Simulation summary

formula	space group	method	result
Cu2Nb	P6/mmm, #191	r2SCAN	magnetic moment 0.0 Bohr magnetons per atom
Zr2Li6O7	C2/c, #15	derived from r2SCAN and from the RPA on the volume (on r2SCAN's orbitals)	relative contraction on going to the RPA 0.2 %